[rVV10] molybdenum triiodide in Pmmn, no. 59, neutral vacant iodine site (VI) (site 3 of 4), 32-atom simulation cell: total magnetic moment per cell = 1 μB, highest spin magnetic moment among all atomic sites = 1.948 μB
[PBEsol] Rb2Cd2OSe2 in C2/m, (010) surface, 4.3 Å film: ionization potential (IP) = 3.1 eV
[r²SCAN+rVV10] ScNi2Ge2 (100) in I4/mmm, no. 139, 7.7 Å thick (remark: doubtful: it includes the strain energy of another functional's geometry): specific surface energy = 1.9 J/m^2
[rVV10] TaS2 in R-3m, Bi substituting for S (site 1 of 2), 1 in 16: substitutional energy = 2.5 eV
[r²SCAN+rVV10] tantalum disilicide in P3212, no. 153, substitutional molybdenum impurity at the tantalum site (MoTa), 1 out of 9: substitutional energy = 0.2 eV
[PBEsol+SOC] rock salt chromium nitride (001), 18.2 Å thick (remark: not the ground state; doubtful: it includes the strain energy of another functional's geometry): specific surface energy = 1.5 J/m^2
[HSE06+D3(BJ)] TaWO4 in Cm, no. 8, neutral vacant tungsten site (VW), 36-atom supercell, elemental reference states (remark: doubtful: it includes the strain energy of another functional's geometry): defect formation enthalpy ΔH_f = 4.0 eV
[r2SCAN] Ti4C2GeSn in P-6m2, In substituting for Sn, 1 in 4: cell parameter a = 3.124 Å, lattice parameter c = 13.35 Å, average bond length at the dopant site (12 nearest neighbors) = 3.046 Å, change in cell volume per atom = 0.112 %